Calculated properties

Compound, Space group, System, Theory, Remark, ²⁵Mg principal hyperfine coupling constant of smallest magnitude [MHz], ²⁵Mg principal hyperfine coupling constant of intermediate magnitude [MHz], Largest-magnitude ²⁵Mg A-tensor eigenvalue [MHz]
MgO, -, "substitutional Pb impurity at the Mg site (PbMg), charge +1, spin 1/2, about Oh symmetry, nucleus: Mg with 6 O at 2.03 to 2.11 Å, 4.27 Å from the atom with the most spin, mean of 6 alike", HSE06 hybrid DFT, the isotropic part lacks core polarization, -3.38, -3.38, -4.56
C, Fd-3m, "Mg–vacancy defect pair (MgC–VC), charge -2, spin 1, about D3d symmetry, nucleus: Mg with 6 C at 2.06 to 2.07 Å, part of the defect, 2.06 Å from the atom with the most spin", HSE06 hybrid DFT, the isotropic part lacks core polarization, 10.4, 11.1, 11.1
monoclinic HfO2, P21/c, "Mg–Sc defect pair (MgHf–ScHf), charge 0, spin 1/2, about C1 symmetry, nucleus: Mg with 7 O at 2.00 to 2.44 Å, part of the defect, 2.44 Å from the atom with the most spin", HSE06 hybrid DFT, the isotropic part lacks core polarization, 0.47, 1.13, 1.30